Calculated properties

| formula | system | theory | remark | mean length of the stretching bonds [Å] |
|---|---|---|---|---|
| SiO2 (amorphous, surface OH: 4.1 nm⁻²) | band of the symmetric C-H stretch of CH3 bonded to O (one mode per cell) at the reacting site after the step O-H* + SiMe3(OMe) → O-SiMe2(OMe)* + CH4, 1.5 nm² surface cell | rev-vdW-DF2 | one small patch, and a learned potential made the glass; the product may have lower forms | 1.101 |